* SiO₂(101) (α-cristobalite, 4.9 single silanols/nm²), band of the Si-O stretch of OH bonded to Si (mixed with the motion of the slab's own bonds; 3 modes per cell) at the reacting site before the step O-HfBr3* + H2O → O-HfBr2(OH)* + HBr (earlier: HfBr4 binds at O-H and loses Br as HBr), lateral cell size 1.6 nm²: PBEsol (remark: such values missed their lab check in r2SCAN+rVV10) mean harmonic wavenumber weighted by IR intensity 957 1/cm